Calculated properties

* monoclinic Al$_{5}$Ru$_{6}$P (C2/m), Zn-for-Al substitution (ZnAl) (site 2 of 3), 1 of 10 replaced: HSE (remark: doubtful: it includes the strain energy of another functional's geometry) substitution energy E$_{sub}$ 2.10 eV
* orthorhombic Y$_{4}$S$_{3}$O$_{4}$ (Amm2), As-for-O substitution (AsO) (site 2 of 3), 1 of 12 replaced: GGA-PBEsol (remark: doubtful) substitution energy E$_{sub}$ 8.31 eV
* cubic CrW$_{3}$ (Fm-3m), vanadium-for-Cr substitution, 1 of 8 replaced: r²SCAN (remark: doubtful) substitution energy E$_{sub}$ -1.00 eV
* tetragonal GaPt$_{2}$Mg (I4/mmm), Cd-for-Mg substitution (CdMg), 1 of 8 replaced: mBEEF (remark: doubtful: it includes the strain energy of another functional's geometry) substitution energy E$_{sub}$ 1.90 eV
* orthorhombic Ga$_{3}$Zn$_{4}$CuLa$_{2}$ (C222), Ag-for-Zn substitution (AgZn) (site 3 of 3), 1 of 12 replaced: PET-OMat-S (machine-learned potential) substitution energy E$_{sub}$ 0.33 eV
* ScMnFe4 (F-43m), Ru substituting for Fe, 1 in 16: HSE substitution energy E$_{sub}$ -0.67 eV
* tetragonal Cu$_{2}$Sc$_{2}$Sr$_{3}$O$_{5}$Se$_{2}$ (I4/mmm), S-for-Se substitution (SSe), 1 of 4 replaced: GGA-PBEsol substitution energy E$_{sub}$ -0.26 eV
* In3Ga5P7As (Pmm2), Zn substituting for Ga (site 4 of 5), 1 in 10: GGA-PBEsol substitution energy E$_{sub}$ 0.71 eV